Simulation summary

r²SCAN+rVV10 run on AlN(11-20) with a Nb₂B₃(010) overlayer, fit 2 finished: shortest nearest-neighbor distance across the interface = 2.24 angstrom, interface dipole potential step ΔV = 0.383 eV
r²SCAN+rVV10 run on MoO₃(100) with a Co₂MnSi(110) overlayer finished: shortest nearest-neighbor distance across the interface = 1.79 angstrom, interface dipole potential step ΔV = -1.77 eV